{"compound": "amorphous InGaZnO4 quenched at 270 K/ps", "system": "O atom (bonded to 1 In and 2 Ga; 3.01 Å from the defect) at an O vacancy holding one H (charge +1; as H on metal; the missing O was bonded to 1 In, 1 Ga and 2 Zn; nearest metals Ga at 1.9 Å, Zn at 2.4 Å, Zn at 2.5 Å, In at 2.8 Å and Ga at 3.3 Å)", "method": "LAK on r2SCAN geometries", "remark": "such values missed their lab check; a learned potential made the glass", "C_Q (e²qQ/h) of ¹⁷O [MHz]": 4.69}